Compound & Space group & Functional & Result \\
\hline
Pb2PtNpO6 & C2/m & r2SCAN meta-GGA & average volume per atom 15.0 Å³/atom \\
Tl3PmEr2Se6 & C2/m & r2SCAN+rVV10 & formation energy from the elements -1.59 eV per atom \\
CaWON2 & P1 & HSE06 hybrid DFT & computed min. direct gap 1.76 eV; bandgap calculated with spin–orbit coupling (SOC) 1.62 eV; computed smallest direct gap including spin–orbit coupling (SOC) 1.75 eV \\
C28H28Br2Cd2N4O10 & P-1 & r2SCAN+rVV10 & electron m* at 3° relative to the a axis 4.1 m_0; electron effective mass m* along a direction tilted 23° from the reciprocal axis b* 12 m_0; effective electron mass at 10° to the ab-plane normal 37 m_0 \\